When CH3O(ads) → CH3(ads) + O(ads) on the Ru(10-15) surface is calculated with rev-vdW-DF2 (remark: not checked against measurements), the reaction energy with each species adsorbed separately is -0.92 eV. When the gas-phase reaction AlCp3 + H2O → AlCp2(OH) + CpH is calculated with PBE0-D3(BJ) (remark: not checked against measurements), the reaction enthalpy at 298 K is -67.4 kJ mol⁻¹ and the entropy of reaction, ΔS_rxn (T = 298 K, P = 1 bar) is 10 J/(mol K). When the reaction HfCl4 → HfCl3* + Cl* at a full inhibitor layer of acetylacetone (enol) (bound by Hacac → C5H7O2* + ½ H2; 2.7 per nm²), less one molecule per cell, on bare (0001) face of cobalt (surface cell area 1.47 nm²) is calculated with rev-vdW-DF2//r2SCAN+rVV10 (remark: not checked against measurements), the reaction energy before product desorption, relative to the separated reactants is -1.56 eV. We ran r2SCAN+rVV10//rev-vdW-DF2 on the reaction SiH2F2* → SiHF2* + H* on Si-terminated TaSi2(10-12) (remark: the same calculation in rev-vdW-DF2 missed its lab check) and found that its activation barrier relative to the adsorbed reactant is 0.11 eV and its saddle-point energy with respect to the gaseous reactant is -0.84 eV. When H_i–Mg_Zn in indium gallium zinc oxide (InGaZnO4) in P2/m, no. 10 (Ga and Zn ordered in rows, charge +1, atom: Zn with 5 O at 1.93 to 2.26 Å, 2.2 Å from the defect) is calculated with HSE06 ΔSCF on r2SCAN geometries (remark: such values missed their lab check, which had only other elements), the Zn 2p core-level shift relative to the perfect crystal is 0.71 eV. We ran LAK on r2SCAN geometries on an In atom (neighbours O at 2.12, 2.12, 2.13, 2.17, 2.39 and 2.47 Å; nearest metal Ga at 3.19 Å; 4.44 Å from the defect) at an O vacancy (charge +1; the missing O was bonded to 3 Ga; nearest metals Ga at 1.6 Å, Ga at 1.9 Å, Ga at 2.2 Å, In at 3.2 Å and Ga at 3.7 Å) in a-InGaO (In:Ga = 1:2) (remark: not checked against measurements; a learned potential made the glass; the isotropic part lacks core polarization; this form is never the stable one in HSE06) and found that its isotropic hyperfine constant A_iso of ¹¹⁵In is 139 MHz, its ¹¹⁵In hyperfine coupling tensor principal component (smallest in magnitude) is 135 MHz, its ¹¹⁵In HFCC (intermediate-magnitude principal component) is 135 MHz and its principal value of A(¹¹⁵In) with the largest magnitude is 147 MHz. When the point defect Cr_i in arsenic(III) selenide (As2Se3) in C2/m, no. 12 is calculated with r2SCAN+rVV10 with HSE06 band edges (remark: a lower state may be missing; less sure for a partly filled d or f shell; this method missed its lab check), the (3+/2+) triple donor level above the valence band is 0.37 eV, the (3+/2+) triple donor level below the conduction band is 0.69 eV, the (2+/0) transition level above the valence band is 0.75 eV and the (2+/0) transition level below the conduction band is 0.31 eV. When HfI4 adsorbed on a-SiO2 with a surface OH coverage of 4.1 per nm² (surface cell area 1.45 nm²) is calculated with transition-state theory on ωB97M-V//r2SCAN+rVV10 (remark: not checked against measurements; one patch of a glass that a learned potential made; the reference surface relaxed to a lower form; the slab has a lower form), the kB T² d ln k_des/dT for molecular desorption at 250 °C is 1.44 eV, the decadic logarithm of the molecular desorption rate constant in s⁻¹ at 150 °C is 1.4, the decadic logarithm of the molecular desorption rate constant in s⁻¹ at 250 °C is 4.7, the decadic logarithm of the molecular desorption rate constant in s⁻¹ at 350 °C is 6.9 and the decadic logarithm of the molecular desorption rate constant in s⁻¹ at 450 °C is 8.5. When the Si-terminated NbSi2(10-12) slab with Cl substituted at one Si site 0.4 Å below the surface (Cl shifts off the site during geometry optimization) is calculated with RPBE on rescaled rev-vdW-DF2 geometries (remark: the same calculation in rev-vdW-DF2 missed its lab check on pure metals), the formation energy of substitutional Cl on the Si site relative to HCl(g) − 1/2 H2(g) and Si(s) is -0.65 eV and the seg. energy (ref. like site at depth 4.1 Å, negative favors this site) is -4.09 eV. When an O atom (bonded to 4 In; 3.25 Å from the defect) at an O vacancy (charge +2; the missing O was bonded to 3 In; nearest metals In at 2.5 Å, In at 2.7 Å, In at 2.8 Å, In at 2.9 Å and In at 3.6 Å) in amorphous In2O3 is calculated with DFT (r2SCAN) (remark: such values missed their lab check; a learned potential made the glass), the C_Q(¹⁷O) is 4.35 MHz and the asymmetry parameter of the nuclear quadrupole interaction is 0.33. When Sn at an Ti site in a-TiN (average over sites) is calculated with RPBE on r2SCAN geometries (remark: not checked against measurements; a learned potential made the glass; some hops differ from the host atom's; sites were chosen for an easy hop of the host's atom), the binding energy of the solute–V_Ti pair at neighbouring sites (positive = bound) is 0.33 eV and the excess activation energy of vacancy-mediated hopping over Ti's own (hop barrier difference less vacancy binding) is -0.96 eV. When the gas-phase reaction GaPhCl2 → GaCl2 + Ph is calculated with ωB97M-V//PBE0-D3(BJ) (remark: not checked against measurements), the BDE at 298 K is 359.3 kJ mol⁻¹, the Gibbs free energy of reaction at 298 K and 1 bar is 304 kJ mol⁻¹, the Gibbs free energy of reaction at 500 K and 1 bar is 264 kJ mol⁻¹ and the Gibbs free energy of reaction at 700 K and 1 bar is 225 kJ mol⁻¹.